First-principles data

When those unreacted O-H bonds that were held in place (2 per cell) around the step O-H* + Hf(OMe)4 → O-Hf(OMe)3* + MeOH on α-cristobalite SiO2(101) surface with 4.9 single silanol groups per nm² (1.6 nm² surface cell) is calculated with finite-field PBEsol (remark: not checked against measurements; each bond is taken as a local mode), the total integrated IR intensity of their stretching bands before the step (out-of-plane polarization) is 12 km/mol.